- the aqueous cleavage of the Ti-O bond of Ti(OH)3-OTi(OH)3 (a cluster model of TiO2) by water, 1 further explicit water, in pure water, hydrolysis: r2SCAN-D4/SMD//B3LYP-D4 (remark: this method missed its lab check; the change with temperature is unreliable; the metal has fewer neighbors than in many solids, so may react far more easily than its film; the metal may hold too few waters; ωB97M-V's barriers on metals are below measured ones; forms with a further bridge, which can be much lower, were left out) log10 of the pseudo-first-order Eyring rate constant per bond in s⁻¹ at 80 °C in pure water 5.7, log10 of the pseudo-first-order Eyring rate constant per bond in s⁻¹ at 160 °C in pure water 5.5
- shorted metal-ferroelectric-metal structure of Pca2_1 Hf₀.₅Zr₀.₅O₂(001) with Ta-terminated TaN(111) as top and bottom electrodes, 8-cation-layer single-domain film, chemically ordered alloy, rock-salt TaN electrodes strained to match it, abrupt interfaces, polarization relative to cubic fluorite, N-enriched top interface (1/2 atom added per outermost cation), polarized toward the top electrode: LDA on r2SCAN+rVV10 geometries (remark: the same calculation in HSE06 missed its lab check; an electrode reconstructed; the film became distorted at an interface) n-type Schottky barrier with polarisation pointing away from the interface 0.86 eV, electron Schottky barrier height with polarization pointing toward the interface 0.72 eV, Φ_p (P pointing away from the interface) 3.11 eV, hole Schottky barrier height with polarization pointing toward the interface 3.25 eV
- a 4-atom Nb cluster on Mo(110), unreacted with the surface: RPBE (remark: the same calculation in r2SCAN+rVV10 missed its lab check) energy change on going from the flat-lying to the heaped or upright form 2.49 eV
- interstitial O near the monoclinic ZrO₂(001)/amorphous SiO₂ interface, 3.6 Å into the monoclinic ZrO2 from interface 1, bonded to 1 O + 3 Zr at charge +2, bonded to 3 Zr at charge -2: r²SCAN (remark: one site in one model; the defect moves or rebonds away from this site; its depth differs with its charge; the same calculation in HSE06 missed its lab check) CTL (+2/0) relative to the m-ZrO₂ VBM 0.72 eV
- hydroxylated (010) surface of β-Ga₂O₃ with terminal and bridging OH densities of 5.8 and 5.8 nm⁻², respectively, reaction O-H* + Ga(tBu)3 → O-Ga(tBu)2* + isobutane (first ligand exchange), 1.37 nm² simulation cell: r2SCAN+rVV10 net charge of the reacting O atom from Bader analysis of the transition state -1.28 e, net charge of the reacting H atom from Bader analysis of the transition state 0.43 e, net charge of the reacting Ga atom from Bader analysis of the transition state 1.34 e, net charge of the reacting C atom from Bader analysis of the transition state -0.30 e
- Ge(110) surface with each topmost Ge atom bonded to one H atom, etch step (*Ge)(*GeH)2GeH + CF2(g) → (*Ge)(*GeH)GeH-CF2-*GeH (CF2 inserting into the Ge-Ge chain bond), lateral cell size: 1.36 nm²: HSE06-D3(BJ)//r2SCAN+rVV10 with a ωB97M-V cluster correction (remark: r2SCAN+rVV10 missed its lab check on barriers; a barrierless path may exist) activation energy from the adsorbed state 1.21 eV, saddle-point energy relative to the separated-reactant asymptote 1.06 eV, energy barrier for the reverse reaction 2.17 eV, effective barrier (largest energy rise from an earlier to a later state along the pathway) 1.21 eV
- freestanding β-phase ZrNCl monolayer with one N atom replaced by P: dielectric-dependent range-separated hybrid r2SCAN (remark: such values missed their lab check) transition level (0/2+) above E_v 1.84 eV, transition level (0/2+) below E_c 2.04 eV, vacuum-referenced (+2/0) charge transition level -6.13 eV
- hydroxylated (0001) slab of hexagonal La₂O₃ bearing 10.0 OH per square nanometer of surface, reaction O-La(iPrCp)2* + H2O → O-La(iPrCp)(OH)* + iPrCpH (co-reactant's ligand exchange; following O-H* + La(iPrCp)3 → O-La(iPrCp)2* + iPrCpH; the grafted La is bonded to one O and two OH of the surface), 1.20 nm² simulation cell: r2SCAN+rVV10 (remark: not checked against measurements) reactant adsorption energy (negative if bound) -0.80 eV, reaction energy with both reactants and products at infinite separation 0.95 eV, energy change from the separated reactants to the separated products, at the energetically preferred site found 0.28 eV, energy of the adsorbed products relative to the separated reactants, before desorption -0.15 eV, desorption energy E_des (gaseous product) 1.09 eV